Task: estimate the r²SCAN+rVV10//rev-vdW-DF2 result for the reaction HCOOH* → HCOO* + H* on Ru(10-15) precovered with 1.2 DMBD per nm² (1.69 nm² cell, dmbd: 2,3-dimethylbutadiene) (remark: the same calculation in rev-vdW-DF2 missed its lab check on clean surfaces' barriers).
Answer: E_TS − E(separately adsorbed products) 1.90 eV

Task: estimate the r²SCAN+rVV10//rev-vdW-DF2 result for the elementary step N2O* → N2* + O* on Mo(110) precovered with 2.3 cyclopentadienyl groups per nm² (lateral cell area: 1.75 nm²) (remark: the same calculation in rev-vdW-DF2 missed its lab check on clean surfaces' barriers).
Answer: E_TS − E(separately adsorbed products) 3.29 eV and transition-state level on the energy profile, with the gas-phase reactant as zero -3.45 eV